Computed values

CrLi2NaO4 in I-42m, no. 121; PET-OMat-S (machine-learned potential); shear modulus (Hill average): 25.58 GPa; Young's modulus (Hill average): 66.30 GPa; elastic constant C11: 107.6 GPa; elastic constant C12: 40.44 GPa; elastic constant C13: 47.22 GPa; elastic constant C33: 49.06 GPa
Zn3BeSe4 in P-43m, no. 215; HSE; shear modulus (Hill average): 34.08 GPa; Young's modulus (Hill average): 87.30 GPa; elastic constant C11: 96.54 GPa; elastic constant C12: 51.28 GPa; elastic constant C44: 44.85 GPa; Poisson's ratio (Hill average): 0.281